Calculated properties

Calculations on the F_O defect in melt-quenched amorphous InGaZnO₄ (quench rate: 270 K/ps) with HISS (remark: a learned potential made the glass; not checked against measurements; the sites that gave a value needn't be typical) yield a std. dev. of ΔEr among sites (O vacancy filling, reactant ½F₂, charge state 0 to +1, Fermi level at the CB minimum) of 0.51 eV and a std. dev. of ΔEr among sites (O vacancy filling, reactant ½F₂, charge state +2 to +1, Fermi level at the CB minimum) of 0.73 eV.